First-principles data

## α-SnO (P4/nmm), F on O's site next to interstitial H, charge +2, C1 symmetry, local vibrational mode: the 3rd highest of 3, a bend or wag of H across its bond to O
PBEsol at r2SCAN's lattice results
harmonic wavenumber for a supercell of 72 lattice sites with single-k-point sampling: 790 cm^-1

## an extra Ir atom in amorphous ZrO2, charge 0, mean over cells' lowest sites
HSE06 on r2SCAN geometries results
remark: not checked against measurements; a learned potential made the glass
E$_{sol}$ (ref. free Ir atom): -3.11 eV

## the reaction TaF5* → TaF4* + F* on Si-terminated TaSi2(10-12) precovered with 13.8 H per nm², 1.53 nm² cell
RPBE//rev-vdW-DF2 results
remark: the layer rearranges into a higher form than its reference, and a lower one may exist; it binds differently on the clean surface
coverage-induced shift of the transition-state energy from its clean-surface value, both relative to the gas phase: 0.48 eV

## hexagonal elemental ruthenium (Ru) (P6$_3$/mmc, no. 194), brittle cleavage along a (0001) sheet of Co solutes occupying Ru lattice sites, 5.26 Co atoms/nm² (1 per 3 primitive surface cells), charge-neutral supercell, cleaved between atomic layers 2.13 Å apart
PBEsol on rescaled r2SCAN geometries results
remark: the same calculation in r2SCAN missed its lab check; may be of another magnetic state
change in relaxed ideal work of fracture per Co atom (energy at the new surface minus that in the bulk, negative if embrittling): -0.22 eV
relative change in relaxed cleavage energy compared with the pristine crystal: -3.0 %